Calculated properties

At the PBEsol+D3(BJ) level, CdS3TeZn3 (space group Amm2, orthorhombic) (remark: doubtful: it includes the strain energy of another functional's geometry) shows an excess enthalpy over a mechanical mixture of Amm2 CdZn3S4 and Amm2 CdZn3Te4 of 84.34 meV/atom.